DFT results

## trigonal Cs2CuNiCl6 [No. 164], lattice fixed to that of Rb2CuNiCl6
WC results
DOS within ~0.2 eV of E_F: 0.446 states/eV per atom
spin polarization around the Fermi energy: 90.43 %
maximum site-projected spin moment: 1.363 Bohr magnetons

## rhombohedral Au4SrAs2 [No. 166]
r²SCAN results
DOS within ~0.2 eV of E_F: 0.178 states/eV per atom

## trigonal SnCd2STe2 [No. 164]
r²SCAN results
DOS within ~0.2 eV of E_F: 0.143 states/eV per atom

## tetragonal PbHgZnTe3 [No. 107], at 4 GPa
SCAN results
DOS within ~0.2 eV of E_F: 0.438 states/eV per atom

## hexagonal NbAu2 [No. 191], +3% biaxial strain parallel to (0001)
WC results
remark: doubtful
DOS within ~0.2 eV of E_F: 0.332 states/eV per atom
average Fermi velocity: 5.114 10⁵ m/s

## rhombohedral Ti5Al2C3 [No. 166], under uniaxial strain of +2% in the [11-20] direction
HSE06 results
DOS within ~0.2 eV of E_F: 0.227 states/eV per atom
energy difference ΔE with respect to the unstrained lattice: 5.512 meV/atom
uniaxial tensile stress (negative in compression): 6.702 GPa

## Ta2Pt [I4/mcm]
SOGGA results
DOS within ~0.2 eV of E_F: 0.682 states/eV per atom

## cubic Mo3Pd [No. 223]
r²SCAN results
DOS within ~0.2 eV of E_F: 0.957 states/eV per atom
modulus of rigidity (Hill average): 84.14 GPa
Young's modulus (Voigt–Reuss–Hill average): 228.0 GPa
elastic stiffness coefficient c11: 480.3 GPa
elastic stiffness coefficient c12: 152.7 GPa
elastic stiffness coefficient c44: 52.02 GPa

## RhNiAgTi3 [Amm2]
vdW-DF results
DOS within ~0.2 eV of E_F: 1.362 states/eV per atom

## orthorhombic BaCuSO [No. 47], +1.5% [001] uniaxial strain, lateral dimensions fixed
r²SCAN+D3(BJ)-ATM results
DOS within ~0.2 eV of E_F: 0.384 states/eV per atom
average Fermi velocity: 4.512 10⁵ m/s

## B2 VRu [Pm-3m]
BEEF-vdW results
DOS within ~0.2 eV of E_F: 1.770 states/eV per atom
average Fermi velocity: 2.808 10⁵ m/s
modulus of rigidity (Hill average): 78.38 GPa
Young's modulus (Voigt–Reuss–Hill average): 212.6 GPa
elastic stiffness coefficient c11: 319.1 GPa
elastic stiffness coefficient c12: 210.2 GPa

## MgZnPbVO6 [R3]
LDA results
DOS within ~0.2 eV of E_F: 0.376 states/eV per atom

## monoclinic Pd8AgAu [No. 10]
GGA-PBEsol results
DOS within ~0.2 eV of E_F: 1.724 states/eV per atom

## monoclinic FePtPdNi [No. 10]
LDA results
DOS within ~0.2 eV of E_F: 1.022 states/eV per atom
average Fermi velocity: 2.972 10⁵ m/s
spin polarization around the Fermi energy: -63.15 %
maximum site-projected spin moment: 3.048 Bohr magnetons

## monoclinic AuSi4Sb2 [No. 12], (001) plane strained biaxially by +2%, remaining dimensions unchanged
HISS results
DOS within ~0.2 eV of E_F: 0.242 states/eV per atom
energy difference ΔE with respect to the unstrained lattice: 9.532 meV/atom
mean biaxial stress (tension positive): 3.300 GPa

## rhombohedral Sc4IrAg2Zn [No. 166], at 8 GPa
GGA-PBEsol results
DOS within ~0.2 eV of E_F: 0.710 states/eV per atom